Calculated properties

Task: estimate the RPBE on rescaled rev-vdW-DF2 geometries result for substitutional Sb at the Co site 3.8 Å below the Si-terminated CoSi2(111) surface (remark: the same calculation in rev-vdW-DF2 missed its lab check on pure metals; the thin clean slab is slightly more stable with its upper planes slid; metastable, as a structure with a displaced host atom lies lower).
Answer: E_sub (Sb from SbH3(g) − 3/2 H2(g), Co to FM bulk Co) 2.57 eV

Q: What does rev-vdW-DF2 give for a 4-atom Ag cluster on bare monoclinic HfO2(-111) (lowest form found, unreacted with the surface) (remark: the same calculation in r2SCAN+rVV10 missed its lab check)?
A: The binding energy per atom relative to isolated adatoms (positive = bound) is 1.01 eV, the energy to remove one atom from the cluster as an isolated adatom is 1.60 eV, the energy per atom relative to the bulk metal is 1.06 eV, the Eb = (E_slab + n E_atom − E_cluster/slab)/n is 1.70 eV and the energy cost of dividing into two surface-bound clusters with 2 and 2 atoms is 0.47 eV.

Task: estimate the rev-vdW-DF2 result for a CHCCHCHC adsorbate on γ-phase TiAl(110) with Al termination.
Answer: shortest C–Ti bond length between adsorbate and surface 2.06 angstrom, shortest C–Al bond length between adsorbate and surface 2.05 angstrom, longest carbon-carbon bond length in the adsorbate 1.47 angstrom and r(C–H) within the adsorbate 1.10 angstrom

Q: What does HSE06 ΔSCF on r2SCAN+rVV10 geometries give for a surface O atom (bonded to 3 Zn, and to Al of the adsorbate; 1.6 Å below the adsorbate-free surface's top heavy atom) beside intact adsorbed AlEt3 on bare, unpassivated amorphous InGaZnO4 (θ = 0.86 nm⁻²) (remark: its lab check passed, but had no case like this; one small patch, and a learned potential made the glass; at best metastable, as a reacted form is lower)?
A: The oxygen 1s ionisation energy referred to the adsorbate-free surface's vacuum level after calibration against a single measured line is 536.62 eV and the O 1s relative binding energy (substrate line set to zero) is 0.57 eV.

Q: What does r2SCAN-D4//ωB97X-D3(BJ) give for gaseous BiH2 (name: bismuth dihydride)?
A: The IE_ad is 8.37 eV.

Task: estimate the harmonic transition-state theory on optB88-vdW//rev-vdW-DF2 result for the reaction WBr5* + SiI3* → WBr4* + SiBrI3* on Si-terminated tetragonal WSi2(112) (remark: the same calculation in rev-vdW-DF2 missed its lab check on barriers; the surface itself rearranges; an adsorbate has partly split; only an estimate, as no saddle converged).
Answer: 300 °C reverse rate constant per site at unit coverages, log10(k/s⁻¹) 1.6

Q: What does DFT-r2SCAN give for antipolar orthorhombic (Pbca) ZrO2 with Ge on 6.25% of the cation sites, with the dopants filling adjacent cation planes in turn, normal to the polar phase's c axis (unstrained Zr30Ge2O64 supercell) (remark: not checked against measurements)?
A: The shortest lattice parameter of the pseudocubic cell is 5.029 angstrom, the intermediate pseudocubic lattice parameter is 5.084 angstrom and the largest of the three pseudocubic cell lengths is 5.246 angstrom.

Q: What does ωB97M-V//ωB97X-D3(BJ) give for the gas-phase ion-pair formation e⁻ + Al(SH)3 → Al(SH)2⁺ + SH⁻ + e⁻ (remark: not checked against measurements)?
A: The reaction threshold energy from thermochemistry at 0 K is 8.79 eV.

Q: What does r2SCAN+rVV10 give for the reaction 1/2 O2(g) → O(surface) on Si0.5Ge0.5(100)-(2×1), with one Cl on each dimer atom, after adsorbing 13.1 O per nm² (1.23 nm² cell) (remark: this method missed its lab check on metals; a rebuilt layer, which a real surface needn't reach; one random arrangement of the alloy)?
A: The cumulative average reaction energy up to this coverage, starting from zero is -3.86 eV and the mean energy of reaction for raising the coverage from 6.5 per nm² to this value is -3.82 eV.

Task: estimate the r2SCAN+rVV10 result for a surface Ru atom (bonded to 9 Ru, and to S of the adsorbate; level with the adsorbate-free surface's top heavy atom) beside reacted MeSO3H (split into CH3O2S (on Ru) and OH (on Ru)) on bare (0001)-oriented ruthenium surface (θ = 0.99 nm⁻²) (remark: other products may be lower).
Answer: lower end of the Ru–Ru bond-length range 2.62 angstrom, longest Ru–Ru bond length 2.76 angstrom and ruthenium–sulfur bond distance to the adsorbate 2.26 angstrom

Q: What does r2SCAN+rVV10//rev-vdW-DF2 give for Mo(N(CH3)2)4 adsorbed on Si-terminated Mo3Si(110) (remark: the same calculation in rev-vdW-DF2 missed its lab check on binding energies; an adsorbed state has a lower form, perhaps behind a barrier)?
A: The adsorption free energy in the harmonic approximation at 200 °C and 10 Pa is 0.02 eV, the adsorption free energy in the harmonic approximation at 300 °C and 10 Pa is 0.30 eV and the adsorption free energy in the harmonic approximation at 400 °C and 10 Pa is 0.57 eV.

Task: estimate the DFT-HSE06 result for orthorhombic SrPdIn4 (space group Cmcm) (r²SCAN geometry, a < c < b setting).
Answer: ⟨vF⟩ 9.60 ×10⁵ m/s

Task: estimate the ωB97M-V/C-PCM//B3LYP-D4 result for the aqueous cleavage of the Si-N bond of Si(OH)2F-NHSiH3 (a cluster model of silicon nitride) by acid hydrolysis with H3O⁺ (3 further explicit waters, etchant at 1 mol/L, associative path) (remark: this method missed its lab check).
Answer: relative Gibbs energy of the pre-reactive complex (25 °C, separated reactants as zero) 31.2 kJ/mol, ΔG of TS1 for Si-O bond formation at 25 °C with respect to the separate reactants 37.4 kJ/mol, Gibbs free energy of the first intermediate (adduct) relative to the separated reactants at 25 °C 19.0 kJ/mol, TS2 free energy referenced to the free reactants (H-transfer step, T = 25 °C) 25.2 kJ/mol, ΔG(IM2) relative to isolated reactants (adduct, T = 25 °C) 27.1 kJ/mol and free energy at 25 °C of the third activated complex (cleavage of the Si-N bond) with the separated reactants taken as zero 36.8 kJ/mol

Task: estimate the optB88-vdW//rev-vdW-DF2 result for adsorbed SiCl3 on Co/Si-terminated CoSi(100) (remark: the same calculation in rev-vdW-DF2 missed its lab check).
Answer: formation energy relative to HCl(g), SiH4(g) and H2(g) -3.94 eV

Q: What does PBEsol ΔSCF on r2SCAN+rVV10 geometries give for a C atom (in C5HF6O2; bonded to 3 F and C; one of 2 alike) of reacted hexafluoroacetylacetone (enol) (split into C5HF6O2 (on Ti) and H (on O)) on clean anatase TiO2(101) (θ = 0.86 nm⁻²) (remark: not checked against measurements; other products may be lower)?
A: The C 1s core-level shift (CLS) referenced to C in gas-phase hfacH bound to 3 F and C with bond lengths to heavy atoms of 1.32, 1.34, 1.35 and 1.54 Å is -1.15 eV.

Task: estimate the CCSD(T)//ωB97X-D3(BJ) result for the gas-phase dissociative ionization e⁻ + InH2(NMe2) → InH(NMe2)⁺ + H + 2 e⁻ (remark: not checked against measurements).
Answer: reaction threshold energy from thermochemistry at 0 K 9.55 eV